Calculated properties

According to r²SCAN + T-matrix, germanium incorporated on the silicon sublattice (Ge_Si) in beta-silicon carbide (neutral) (remark: not checked against measurements) has a lowest resonant phonon-scattering frequency, sharp or broad, from the scattering phase shifts of 6.8 THz.